BHI2 adsorbed on the Mo (111) facet / detailed balance with unit sticking on rev-vdW-DF2 (remark: this method missed its lab check on binding energies; some starts fell apart, so it may be short-lived) / log10 of the desorption rate constant in s⁻¹ (200 °C) 4.0 / log10 of the desorption rate constant in s⁻¹ (300 °C) 6.1 / log10 of the desorption rate constant in s⁻¹ (400 °C) 7.5
elementary step *SiBrI3 → *SiBrI2 + *I on tetragonal-phase MoSi2(110) with mixed Mo/Si termination / r2SCAN+rVV10//rev-vdW-DF2 (remark: not checked against measurements) / reaction energy (each species adsorbed separately) -0.85 eV
Pca2₁ Hf0.5Zr0.5O2 with 6.25% Ho on cation sites, compensated by vacancies on 1.56% of O sites, stress-free, one quasi-random Hf15Zr15Ho2O63 cell, lowest unconstrained path found for polarization reversal in 32 formula units / PBEsol (remark: not checked against measurements) / switching barrier 38.5 meV per formula unit
4H-CSi, point defect Pt(Si), 4H polytype, charge -1, spin 3/2, on the hexagonal site of Si, about C3v symmetry, nucleus: Si with 4 C at 1.84 to 1.90 Å, 3.11 Å from the atom with the most spin, mean of 3 alike / r2SCAN on HSE06 geometries (remark: the isotropic part lacks core polarization) / isotropic ²⁹Si hyperfine coupling a -3.84 MHz / axial ²⁹Si hyperfine coupling b (A∥ = a + 2b) -0.45 MHz
amorphous Ga-Zn oxide (Ga:Zn = 1:5), Zn atom (bonded to 4 O at 1.92 to 2.12 Å), defect-free, quenched sample 6 / LAK on r2SCAN geometries (remark: such values missed their lab check; a learned potential made the glass) / quadrupole coupling C_Q of ⁶⁷Zn 27.1 MHz
Si (space group No. 227), arsenic interstitial at the 90° Shockley partial, Burgers vector 1/6⟨112⟩, line along ⟨110⟩, glide plane (111), core structure: glide set, with the double-period reconstruction, one defect per 15.4 Å of line / HSE06 on r2SCAN geometries (remark: the same calculation in r2SCAN missed its lab check; the core shifts or is rebuilt, so it depends on the defects' spacing) / binding energy to the dislocation (positive if they attract, charge 0) 2.91 eV
cubic diamond (C), Mg(C)–V(C) complex, charge -1, spin 3/2, about C2h symmetry, nucleus: C with 3 C at 1.49 to 1.51 Å and 1 Mg at 2.09 Å, with the most spin, mean of 4 alike / HSE06 (remark: the ground state is unsure) / principal ¹³C hyperfine value (smallest in size) 31.9 MHz / principal ¹³C hyperfine value (middle in size) 32.1 MHz / principal ¹³C hyperfine value (largest in size) 80.0 MHz / core-polarization part of the isotropic ¹³C hyperfine coupling -18.2 MHz
GaInO4Zn (space group No. 160), point defect Li(i), ordered model, charge +1, no free-carrier scattering, 1e20 defects/cm³, 300 K, relaxation-time approximation / r2SCAN + T-matrix and Boltzmann transport (remark: this method missed its lab check on dopants that give free carriers; the defect's scattering is probably a little low; the real, disordered material conducts heat much less well) / phonon mean free path (below which 50% of the heat is carried) 210 nm
Mn segregated to the coincidence interface between Rh(111) and Ti(0001), one solute atom per 1.00 nm², matched at 16:13 surface cells, rotated by 13.9°, Ti strained by 1.6% and 1.6% / RPBE (remark: not checked against measurements; an idealized interface, with no sites tried inside the Ti) / segregation energy from a substitutional site in bulk Rh (negative if bound) (most stable site) 0.00 eV
monoclinic HfO2, C(O)–Lu(Hf) complex, charge +2, spin 1/2, on the O site with 3 Hf at a mean 2.08 Å, about C1 symmetry, nucleus: Hf with 6 O at 2.03 to 2.28 Å and 1 C at 2.50 Å, 2.5 Å from the atom with the most spin / r2SCAN on HSE06 geometries (remark: the isotropic part lacks core polarization) / isotropic ¹⁷⁷Hf hyperfine coupling a 58.1 MHz / axial ¹⁷⁷Hf hyperfine coupling b (A∥ = a + 2b) 6.09 MHz
O vacancy with added F near the amorphous Al2O3/amorphous SiO2 interface, 2.1 Å into the amorphous Al2O3 from interface 1 / r2SCAN (remark: one site in one model; a metastable level in HSE06; the glass itself may hold the carrier; the same calculation in HSE06 missed its lab check) / transition level above valence band of amorphous Al2O3 (+1/0) 4.14 eV
α-cristobalite SiO2(101) surface with 4.9 single silanol groups per nm², band of the O-H stretch of weakly hydrogen-bonded OH bonded to Si (the higher in wavenumber of 2 such; 3 modes per cell) at the reacting site before the step O-H* + Hf(OMe)4 → O-Hf(OMe)3* + MeOH, 1.6 nm² cell / rev-vdW-DF2 / mean length of the stretching bonds 0.976 Å
gaseous In(NCO), name: (isocyanato)indium / binary-encounter-Bethe (BEB) theory on G0W0 levels//ωB97X-D3(BJ) (remark: not checked against measurements) / total electron-impact ionization cross section at 10 eV 0.0339 Å² / total electron-impact ionization cross section at 12 eV 0.581 Å² / total electron-impact ionization cross section at 15 eV 1.52 Å² / total electron-impact ionization cross section at 20 eV 3.34 Å² / total electron-impact ionization cross section at 30 eV 5.91 Å² / total electron-impact ionization cross section at 50 eV 8.42 Å²
clean Cu(111) surface, surface Cu atom (bonded to 9 Cu, and to N of the adsorbate; 0.3 Å above the adsorbate-free surface's top heavy atom; one of 2 alike) beside intact adsorbed Zr(NEtMe)4, coverage 0.67 per nm² / PBEsol ΔSCF on r2SCAN+rVV10 geometries (remark: its lab check passed, but had no case like this) / core-level Cu 2p3/2 binding energy (from the Fermi level, calibrated to one measured line) 932.56 eV / core-level Cu 2p3/2 binding-energy shift (relative to the substrate's own line) -0.25 eV
cleavage of the Ge–Si bond by aqueous F⁻ in the GeH2(SiH3)-SiH3 cluster model of SiGe, 4 further explicit waters, etchant at 1 mol/L, direct path with no adduct / ωB97M-V/SMD//B3LYP-D4 (remark: this method missed its lab check; ωB97M-V's barriers for Ge and SiGe are far above those from measured etch rates) / gas-phase electronic part of the Gibbs energy barrier at 25 °C 74.5 kJ/mol / continuum solvation part of the Gibbs energy barrier at 25 °C 46.7 kJ/mol / zero-point part of the Gibbs energy barrier at 25 °C -7.6 kJ/mol / thermal enthalpy part of the Gibbs energy barrier at 25 °C 0.7 kJ/mol / entropic (-TΔS) part of the Gibbs energy barrier at 25 °C 52.4 kJ/mol
the gas-phase ligand exchange TaH(CH3)2Cl2 + SiH4 → TaH2(CH3)Cl2 + SiH3CH3 / transition-state theory with Eckart tunneling on r2SCAN-D4//ωB97X-D3(BJ) (remark: not checked against measurements) / log10 of the rate constant in cm³ molecule⁻¹ s⁻¹ (100 °C, high-pressure limit) -27.7 / log10 of the rate constant in cm³ molecule⁻¹ s⁻¹ (200 °C, high-pressure limit) -24.9 / log10 of the rate constant in cm³ molecule⁻¹ s⁻¹ (300 °C, high-pressure limit) -23.0 / log10 of the rate constant in cm³ molecule⁻¹ s⁻¹ (400 °C, high-pressure limit) -21.7
β-Si3N4(0001) terminated with 6.0 NH2 and 6.0 NH groups per nm², reaction N-H* + AlHMe2 → N-AlMe2* + H2 (first ligand exchange), 1.50 nm² cell / HSE06-D3(BJ)//r2SCAN+rVV10 with a CCSD(T) cluster correction (remark: r2SCAN+rVV10 missed its lab check on barriers) / activation barrier (from the adsorbed state) 1.36 eV / transition-state energy (relative to the separated reactants) -0.32 eV / reverse barrier (from the adsorbed products) 0.94 eV
diamond-cubic Si (Fd-3m) with 3.12% of its atoms replaced by Be (1.5×10²¹ cm⁻³), periodic array of neutral dopants, at the undoped r2SCAN lattice, no spin-orbit coupling / TASK on r2SCAN geometries (remark: not checked against measurements) / band velocity relative to the undoped band's (corrected for the array's band folding, at the Fermi surface) 0.98 / spectral weight kept by the unfolded band (at the Fermi surface) 75 % / share of the band on Be (at the Fermi surface) 4.7 % / share of the band on the replaced atom before doping (at the Fermi surface) 3.1 %
amorphous Sc2O3 network, one Kr atom, at one cell's lowest site, centred 1.01 Å from the nearest atom of the undisturbed glass, closest contact Kr to Sc 2.71 Å / r2SCAN+rVV10 (remark: not checked against measurements; a learned potential made the glass; bonds of the glass change) / solution energy (from the free gas, negative if bound) 2.96 eV / zero-point correction to the solution energy 0.03 eV
amorphous mixed oxide of indium, gallium and zinc in the atomic proportions 5:1:6, In atom (bonded to 6 O; 3.99 Å from the defect) at an O vacancy with one H 3.3 Å away (charge -1; as H on metal; the missing O was bonded to 2 In and 2 Zn; the metals nearest to the vacant site are In at 1.6 Å, Zn at 1.8 Å, Zn at 2.0 Å, Zn at 2.3 Å and Zn at 3.6 Å) / HSE06 on r2SCAN geometries (remark: such values missed their lab check, which had only other elements; a learned potential made the glass; it may ionize in a larger cell; metals trap two of the electrons, and in HSE06 such forms are almost never as stable as charge +1) / quadrupole coupling C_Q of ¹¹⁵In 236 MHz
(-111)-oriented monoclinic ZrO2 after surface hydroxylation (4.5 × 10¹⁴ OH/cm² in bridging sites), Zr atom (in C9H17N2O3Zr; bonded to 2 N and 5 C, and to 2 O of the surface) of the adsorbed product of the step O-Zr(C5H5)(NMe2)2* + O3 → O-Zr(C5H5)(NMe2)(NMeCH2-OOOH)* (earlier: ZrCp(NMe2)3 binds at O-H and loses NMe2 as HNMe2), coverage 0.75 per nm² / PBEsol ΔSCF on r2SCAN+rVV10 geometries (remark: its lab check passed, but had no case like this; the product may have lower forms; less sure for a transition metal in a compound) / core-level Zr 3d5/2 binding-energy shift (relative to the substrate's own line) -0.30 eV
Hf(NH)I3* + H* → Hf(NH)I2* + HI* step on the (100) surface of HfN with mixed Hf/N termination / harmonic transition-state theory on optB88-vdW//rev-vdW-DF2 (remark: the same calculation in rev-vdW-DF2 missed its lab check on barriers; freeing the products takes more than this barrier; a reactant or product has no intact minimum) / log10 of the forward rate constant in s⁻¹ (200 °C, per site at unit coverages) -18.5 / log10 of the forward rate constant in s⁻¹ (300 °C, per site at unit coverages) -13.0 / log10 of the forward rate constant in s⁻¹ (400 °C, per site at unit coverages) -9.1
reaction Al(CH3CH(CH2)CH3)3I* → Al(CH3CH(CH2)CH3)2I* + CH3CH(CH2)CH3* on Al-terminated D023-ZrAl3(110) / harmonic transition-state theory on optB88-vdW//rev-vdW-DF2 (remark: the same calculation in rev-vdW-DF2 missed its lab check on barriers; an adsorbate has partly split; an earlier saddle may be higher; the saddle is mainly another motion than the bond's breaking) / log10 of the forward rate constant in s⁻¹ (200 °C) 3.9 / log10 of the forward rate constant in s⁻¹ (300 °C) 5.3 / log10 of the forward rate constant in s⁻¹ (400 °C) 6.3
elementary step Ru(acac)3* → Ru(CH3C(O)CHC(CH2)O)(acac)2* + H* on Ru(0001) with 13.2 Al nm⁻² preadsorbed, 1.59 nm² cell, acac: acetylacetonate / optB88-vdW//rev-vdW-DF2 (remark: the same calculation in rev-vdW-DF2 missed its lab check on clean surfaces' barriers; the surface itself rearranges; the search may have missed a lower arrangement of the layer) / activation barrier from the adsorbed reactant 0.75 eV